We ran r2SCAN on Co2 Y3 Zn9 [Immm] and found that its Bader volume averaged over Y sites is 15.7 Å3, its Bader volume averaged over Co sites is 16.1 Å3 and its Bader volume averaged over Zn sites is 17.6 Å3.
When Ca1 Si6 Sr9 [I4/m] is calculated with r2SCAN, the Bader volume averaged over Sr sites is 23.4 Å3, the Bader volume averaged over Ca sites is 16.8 Å3 and the Bader volume averaged over Si sites is 47.1 Å3.
When Au3 In6 Sr2 [P-62m] is calculated with r2SCAN, the Bader volume averaged over Sr sites is 20.6 Å3, the Bader volume averaged over Au sites is 31.2 Å3 and the Bader volume averaged over In sites is 25.2 Å3.
We ran r2SCAN+rVV10 on C₂₀H₂₆N₄NiO₈ [P-1] and found that its Bader volume averaged over N sites is 11.1 Å3, its Bader volume averaged over H sites is 5.6 Å3, its Bader volume averaged over Ni sites is 11.7 Å3, its Bader volume averaged over C sites is 9.0 Å3 and its Bader volume averaged over O sites is 16.0 Å3.